{"formula": "layered hexagonal phase of AlN with an indium cation fraction of 16.7%, constrained to stay flat", "case": "clamped to the wurtzite phase's (0001) plane at -1% biaxial strain, one quasi-random Al40In8N48 cell", "xc": "HSE06 on r2SCAN+rVV10 geometries", "remark": "not checked against measurements", "energy difference from the wurtzite film, E − E_film(wurtzite) [meV per formula unit]": 578.4}
{"formula": "lone Rh atom on free-standing graphene with a N–O alternately co-doped double vacancy (4 rim atoms substituted)", "xc": "rev-vdW-DF2 on r2SCAN+rVV10 geometries", "remark": "not checked against measurements; a trap on the path costs more to leave; leaving the opening costs more; this method shows no barrier at that structure", "penetration barrier through the sheet from the landing site [eV]": -0.29}
{"formula": "amorphous InGaZnO4", "case": "O atom (neighbours In at 2.10 Å (which has 5 O), In at 2.12 Å (5 O), In at 2.13 Å (5 O); 2.85 Å from the defect) at an O vacancy (charge +2; the missing O was bonded to 1 In, 1 Ga and 1 Zn; nearest metals Zn at 2.3 Å, In at 2.6 Å, Ga at 2.7 Å, Zn at 3.2 Å and In at 3.4 Å)", "xc": "HSE06 ΔSCF on r2SCAN geometries", "remark": "not checked against measurements; a learned potential made the glass; without the cell's charged background, about 0.2 eV higher per unit of positive charge", "O 1s core-level binding energy shift relative to the O average in the defect-free film [eV]": 0.13}
{"formula": "bare tungsten(110) versus amorphous SiO2, OH coverage 4.1 nm⁻²", "case": "initial uptake of tetraisopropoxohafnium after the inhibitor aniline (100 Pa; a layer with a one-molecule gap in each cell wherever it stays), precursor at 10 Pa", "xc": "transition-state theory on rev-vdW-DF2//r2SCAN+rVV10 (no better than guessing on published processes)", "remark": "this method missed its lab check on sticking probabilities; first steps on ideal surfaces, not a film's selectivity; one patch of a glass that a learned potential made; the slab has a lower form; this approach missed its lab check on selectivity; uptake on W(110) may be too high", "orders of magnitude by which uptake on W(110) is faster than on SiO2 at 150 °C": 0.0, "orders of magnitude by which uptake on W(110) is faster than on SiO2 at 250 °C": 0.0, "orders of magnitude by which uptake on W(110) is faster than on SiO2 at 350 °C": 0.2}
{"formula": "bare m-HfO2(-111)", "case": "band of the Mo-O stretch of O bonded to Hf and Mo (the higher in wavenumber of 2 such; one mode per cell) at the reacting site after the step MoO2Cl2 → MoO2Cl* + Cl*, 1.3 nm² cell", "xc": "r2SCAN+rVV10", "remark": "such values missed their lab check in r2SCAN+rVV10; the product may have lower forms", "harmonic normal-mode frequency [cm^-1]": 931}
{"formula": "SnO2 (space group P42/mnm) with 1.04% of the O atoms replaced by Cl (5.7×10²⁰ cm⁻³)", "case": "periodic array of neutral dopants, at the undoped r2SCAN lattice, site symmetry mm2, no spin-orbit coupling", "xc": "r²SCAN", "remark": "the same calculation in HSE06 missed its lab check; another form is close in energy, and other methods may prefer it", "E_F − E_VBM [eV]": 2.676, "absorption-edge blueshift [eV]": 1.018, "m*_e,opt [m0]": 0.347, "unscreened Drude plasma energy [eV]": 1.51}
{"formula": "bare Ru(0001)", "case": "reaction Ru(PhEt)(Et-chd) → Ru(PhEt)* + Et-chd* (Ru(PhEt)(Et-chd) = (1-ethyl-1,4-cyclohexadiene)(ethylbenzene)ruthenium) at a full inhibitor layer of butanal (bound by butanal → C4H7O* + ½ H2; 3.8 per nm²), 1.57 nm² cell", "xc": "optB88-vdW//r2SCAN+rVV10", "remark": "not checked against measurements; a surface atom is drawn up, over an unknown barrier; from a constrained structure, not a true saddle; its electronic state is in doubt; the inhibitors move aside, over an unknown barrier", "E_TS − E(separated reactants) [eV]": 4.36, "surface reaction barrier starting from the adsorbed state [eV]": 5.45, "ΔE_TS, inhibited minus uninhibited surface, each at its best site [eV]": 6.18}
{"formula": "clean Mo(110)", "case": "ordered monolayer of the phosphonic acid C12H11O3P (R-PO(OH)2 → RPO3H* + ½ H2, R = biphenyl-4-yl), 4.77 molecules per nm², 2 per cell", "xc": "BEEF-vdW on rev-vdW-DF2 geometries", "remark": "this kind of calculation missed its lab check; such changes were mostly too negative", "ΔWF upon coating [eV]": -2.26}